First-principles data

With transition-state theory on HSE06-D3(BJ)//r2SCAN+rVV10, we obtain for the reaction Ru(EtCp)(dmpd) → C14H19Ru* + H* (by C-H scission; Ru(EtCp)(dmpd) = (2,4-dimethylpentadienyl)(ethylcyclopentadienyl)ruthenium) on OH-terminated a-WO3 (4.1 OH/nm²) as a model for tungsten native oxide (surface cell area 1.46 nm², p = 10 Pa) (remark: r2SCAN+rVV10 missed its lab check on sticking probabilities; a by-product's leaving isn't counted; an upper limit; from a constrained structure, not a true saddle; its electronic state is in doubt; one patch of a glass that a learned potential made; the product can fall back, so it assumes a further step that takes 1 s; with estimated vibrations) a log10 of the net rate per site in s⁻¹, ignoring competing reactions (150 °C) of -19.0, a log10 of the net rate per site in s⁻¹, ignoring competing reactions (250 °C) of -15.7, a log10 of the net rate per site in s⁻¹, ignoring competing reactions (350 °C) of -13.8 and a log10 of the net rate per site in s⁻¹, ignoring competing reactions (450 °C) of -13.8.

Calculations on the reaction [C8H17O3P]H* + HfCl4 → [C8H17O3P]HfCl3* + HCl at a full inhibitor layer of octylphosphonic acid (bound by OctPO3H2 + OH* → PC8H18O3* + H2O; 4.1 per nm²) on OH-terminated amorphous SiO2 (4.1 OH nm⁻²) (surface cell area 1.45 nm², p = 10 Pa) with transition-state theory on optB88-vdW//r2SCAN+rVV10 (remark: not checked against measurements; a higher saddle may lie on the way; from a constrained structure, not a true saddle; one patch of a glass that a learned potential made; the slab has a lower form; the top may be a constrained point on the way into the layer; with estimated vibrations) yield a Arrhenius activation energy of the reaction from the adsorbed state (250 °C) of 0.56 eV, a log10 of the rate constant of the reaction from the adsorbed state in s⁻¹ (250 °C) of 6.7 and a log10 of the reaction probability per collision (250 °C) of -4.8.

With transition-state theory on r2SCAN+rVV10, we obtain for the reaction [C6H6N]* + SiH(NMe2)3 → NMe2* + [C6H6N]SiH(NMe2)2 (SiH(NMe2)3 = tris(dimethylamino)silane) at a full inhibitor layer of aniline (bound by aniline → C6H6N* + ½ H2; 5.4 per nm²) on bare Cu(111) (1.48 nm² cell, gas at 10 Pa) (remark: not checked against measurements; a surface atom is drawn up, over an unknown barrier; with estimated vibrations) a Arrhenius activation energy of desorption of the gaseous product (250 °C) of 0.70 eV, a log10 of the prefactor of desorption of the gaseous product in s⁻¹ (250 °C) of 18.3 and a log10 of the rate constant of desorption of the gaseous product in s⁻¹ (250 °C) of 11.6.

Calculations on the reaction [C4H9S]* + HfCp(NMe2)3 → NMe2* + [C4H9S]Hf(C5H5)(NMe2)2 (HfCp(NMe2)3 = (cyclopentadienyl)tris(dimethylamido)hafnium) at a full inhibitor layer of butanethiol (bound by BuSH → C4H9S* + ½ H2; 6.1 per nm²), less one molecule per cell, on bare W(110) (1.48 nm² cell) with rev-vdW-DF2//r2SCAN+rVV10 (remark: not checked against measurements; from a constrained structure, not a true saddle; the reference layer relaxed to a lower form) yield a transition-state energy (relative to the separated reactants) of 7.51 eV and an activation barrier (from the adsorbed state) of 8.06 eV.

With transition-state theory on optB88-vdW//r2SCAN+rVV10, we obtain for MoCl5 adsorbed on monoclinic HfO2(001) (aminated, bridging NH2: 3.8 nm⁻², bridging OH: 3.8 nm⁻²) (surface cell area 1.06 nm², p = 10 Pa) (remark: not checked against measurements; the adsorbed molecule has a nearly broken bond; the slab has a lower form) a log10 of the equilibrium fractional coverage by the intact molecule, ignoring reactions (250 °C) of 0.0.

With transition-state theory on rev-vdW-DF2//r2SCAN+rVV10, we obtain for the reaction Ru(EtCp)2 → C14H17Ru* + H* (by C-H scission; Ru(EtCp)2 = bis(ethylcyclopentadienyl)ruthenium) at a full inhibitor layer of 1-octanethiol (bound by OctSH → C8H17S* + ½ H2; 5.7 per nm²) on bare Ru(0001) slab (surface cell area 1.57 nm², p = 10 Pa) (remark: not checked against measurements; from a constrained structure, not a true saddle; the inhibitors move aside, over an unknown barrier; with estimated vibrations) a log10 of the rate constant of the reaction from the adsorbed state in s⁻¹ (250 °C) of -69.8.

With transition-state theory on optB88-vdW//r2SCAN+rVV10, we obtain for the reaction [C4H11Si]* + Ru(tmm)(CO)3 → [C4H11Si]Ru(tmm)(CO)2* + CO (Ru(tmm)(CO)3 = tricarbonyl(trimethylenemethane)ruthenium) at a full inhibitor layer of butylsilane (bound by SiH3(nBu) → SiC4H11* + ½ H2; 5.6 per nm²), less one molecule per cell, on TiN (100), bare (surface cell area 1.78 nm², p = 10 Pa) (remark: not checked against measurements; from a constrained structure, not a true saddle; with estimated vibrations) a log10 of the rate constant of the reaction from the adsorbed state in s⁻¹ (250 °C) of -33.8.

With optB88-vdW//r2SCAN+rVV10, we obtain for the reaction C2H5O* → C2H4O + H* at a full inhibitor layer of ethanol (bound by EtOH → C2H5O* + ½ H2; 5.9 per nm²) on bare Mo(110) slab (surface cell area 1.54 nm²) (remark: r2SCAN+rVV10 missed its lab check on layers' densities and losses) a largest barrier from a minimum on the path itself of 0.81 eV and a desorption energy of the gaseous product of 1.53 eV.

With r2SCAN+rVV10, we obtain for the reaction Ru(tmm)(CO)3 → Ru(tmm)(CO)2* + CO* (Ru(tmm)(CO)3 = tricarbonyl(trimethylenemethane)ruthenium) at a full inhibitor layer of (dimethylamino)trimethylsilane (bound by SiMe3(NMe2) → SiC5H14N* + ½ H2; 1.9 per nm²) on bare Ir(111) slab (surface cell area 1.59 nm²) (remark: not checked against measurements; the inhibitors move aside, over an unknown barrier) a reaction energy (from the separated reactants to the adsorbed products) of -1.50 eV.

Calculations on H2 adsorbed on Cu2O(100) with 5.6 bridging OH per nm² (a model of copper's native oxide), carrying the product of O-H* + Mo(NtBu)2(NMe2)2 → O-Mo(NtBu)2(NMe2)* + HNMe2 (surface cell area 1.43 nm²) with transition-state theory on r2SCAN+rVV10 (remark: not checked against measurements) yield a log10 of the rate constant of molecular desorption in s⁻¹ (350 °C) of 13.1 and a log10 of the rate constant of molecular desorption in s⁻¹ (450 °C) of 13.1.

Calculations on the reaction O-H* + MoO2Cl2 → O-MoO2Cl* + HCl at a full inhibitor layer of bis(dimethylamino)dimethylsilane (bound by SiMe2(NMe2)2 + H* → SiC4H12N* + C2H7N; 2.0 per nm²) on amorphous MoO3 with 4.1 × 10¹⁴ OH/cm² (model of Mo native oxide) (surface cell area 1.46 nm², p = 10 Pa) with transition-state theory on rev-vdW-DF2//r2SCAN+rVV10 (remark: not checked against measurements; from a constrained structure, not a true saddle; one patch of a glass that a learned potential made; with estimated vibrations) yield a log10 of the net rate per site in s⁻¹, ignoring competing reactions (250 °C) of -2.6, a log10 of the net rate per site in s⁻¹, ignoring competing reactions (400 °C) of -2.3 and a log10 of the net rate per site in s⁻¹, ignoring competing reactions (550 °C) of -2.0.

Calculations on the reaction [C4H10O3P]* + HfCl4 → Cl* + [C4H10O3P]HfCl3* at a full inhibitor layer of butylphosphonic acid (bound by BuPO3H2 → PC4H10O3* + ½ H2; 5.4 per nm²) on bare Co(0001) slab (surface cell area 1.47 nm²) with rev-vdW-DF2//r2SCAN+rVV10 (remark: not checked against measurements) yield a reaction energy (from the separated reactants to the adsorbed products) of 1.27 eV.

Calculations on the reaction Hf(NMe2)4 → Hf(NMe2)3* + NMe2* (Hf(NMe2)4 = tetrakis(dimethylamido)hafnium) at a full inhibitor layer of butanal (bound by butanal → C4H7O* + ½ H2; 5.4 per nm²) on bare Pt(111) slab (surface cell area 1.67 nm², p = 10 Pa) with transition-state theory on optB88-vdW//r2SCAN+rVV10 (remark: not checked against measurements; from a constrained structure, not a true saddle; the reference layer relaxed to a lower form; with estimated vibrations) yield a log10 of the rate constant of the reaction from the adsorbed state in s⁻¹ (250 °C) of -31.4.

Calculations on the reaction butanal → butanal* (bound by its C and its O, with one of the surface's OH pulled off it and onto the C in the product's settled form) on amorphous Al2O3 with 7.2 OH per nm² (1.11 nm² cell) with r2SCAN+rVV10 (remark: one patch of a glass that a learned potential made; the slab has a lower form) yield a Bader charge of the reacting Al atom at the transition state of 2.59 e and a Bader charge of the reacting C atom at the transition state of 1.07 e.

Calculations on the reaction Ru(chd)(CO)2* + H2 → Ru(chd)(CO)(H2)* + CO on hydroxylated monoclinic ZrO2(-111), with 4.5 bridging OH per nm², carrying the product of Ru(chd)(CO)3 → Ru(chd)(CO)2* + CO (surface cell area 1.33 nm², p = 10 Pa) with transition-state theory on ωB97M-V//r2SCAN+rVV10 (remark: not checked against measurements) yield a log10 of the rate constant of the reaction from the adsorbed state in s⁻¹ (250 °C) of 0.9.

With HSE06-D3(BJ)//r2SCAN+rVV10 with a ωB97M-V cluster correction, we obtain for the reaction Ge-H* + MoOCl4 → Ge-MoOCl3* + HCl on H/Ge(100)-(2×1) at one H per dimer atom (surface cell area 1.28 nm²) (remark: not checked against measurements) a reaction energy (from the separated reactants to the adsorbed products) of -0.93 eV, a reaction energy (from the separated reactants to the separated products) of -0.66 eV and a desorption energy of the gaseous product of 0.27 eV.

With transition-state theory on optB88-vdW//r2SCAN+rVV10, we obtain for the reaction Si-H* + HfCl4 → Si-Cl* + HfHCl3 on Si(110), with one H on each top Si atom (1.25 nm² cell, gas at 10 Pa) (remark: not checked against measurements) a log10 of the rate constant of desorption of the gaseous product in s⁻¹ (250 °C) of 13.0.

With optB88-vdW//r2SCAN+rVV10, we obtain for the reaction Ru(tmm)(CO)3 → Ru(tmm)(CO)2* + CO (Ru(tmm)(CO)3 = tricarbonyl(trimethylenemethane)ruthenium) at a full inhibitor layer of butylphosphonic acid (bound by BuPO3H2 → PC4H10O3* + H*; 2.8 per nm²), less one molecule per cell, on wurtzite CoO(0001) with 5.7 bridging OH per nm² (a model of native cobalt oxide) (surface cell area 1.40 nm²) (remark: not checked against measurements; an unconfirmed saddle; this method nearly closes the oxide's gap) a transition-state energy (relative to the separated reactants) of 0.69 eV, an activation barrier (from the adsorbed state) of 1.89 eV and a shift of the transition-state energy by the inhibitor (inhibited less uninhibited surface, each at its best site) of 0.06 eV.